Calculated properties

Crystal	Symmetry	Case	Method	Remark	Atomic spin population (Voronoi partitioning) [electrons]
orthorhombic hafnium oxide (HfO2)	Pca21, No. 29	fluorine–fluorine complex (F_O–F_O), charge +1, spin 1/2, on the O site with 3 Hf at a mean 2.10 Å and the O site with 3 Hf at a mean 2.10 Å, about C1 symmetry, nucleus: Hf with 5 O at 2.05 to 2.31 Å and 2 F at 2.17 to 2.31 Å, with the most spin	r²SCAN on HSE06 geometries	this charge is never the stable one; the electron may be partly the host's own	0.264
zinc-blende silicon carbide	-	substitutional iron on the silicon site, 3C polytype, charge -1, spin 5/2, about Td symmetry, nucleus: C with 4 Si at 1.88 to 1.89 Å, 3.61 Å from the atom with the most spin, mean of 12 alike	r²SCAN on HSE06 geometries	-	0.003
HZO (HfZrO4)	Pc, No. 7	substitutional strontium on the hafnium site, polar orthorhombic phase, Hf and Zr in alternate (001) planes, charge -1, spin 1/2, about C1 symmetry, nucleus: Hf with 7 O at 2.03 to 2.26 Å, 2.08 Å from the atom with the most spin	r²SCAN on HSE06 geometries	this charge is never the stable one	-0.013
diamond cubic Si	Fd-3m	Pt on Si's site next to Sn on Si's site, charge +1, spin 1/2, about Cs symmetry, nucleus: Sn with 3 Si at 2.55 to 2.56 Å and 1 Pt at 2.59 Å, part of the defect, 3.92 Å from the atom with the most spin	DD-PBE0 on HSE06 geometries	-	0.011
alpha-alumina	-	yttrium–yttrium complex (Y_Al–Y_Al), charge +1, spin 1/2, about C1 symmetry, nucleus: Y with 8 O at 2.07 to 3.00 Å, part of the defect, 4.12 Å from the atom with the most spin	PBEsol on HSE06 geometries	-	0.012
HfSiO4	I41/amd	Ti on Hf's site next to a vacancy of Si, charge -3, spin 1/2, about Cs symmetry, nucleus: Si with 4 O at 1.62 to 1.63 Å, 3.72 Å from the atom with the most spin	PBEsol on HSE06 geometries	-	0.012